DFT results

In7AlN4P4 [P3m1] was studied in r²SCAN, where its mean atomic volume equals 19.7 Å3/atom.
AgYS2 [Amm2] was studied in PET-OMat-S (machine-learned potential), where its mean atomic volume equals 23.2 Å3/atom.
Pb2CdBr6 [P-31m] was studied in DFT-LDA, where its mean atomic volume equals 30.0 Å3/atom.
Within GGA-PBEsol, TaCu [P4/mmm] is found to have a mean atomic volume of 14.6 Å3/atom.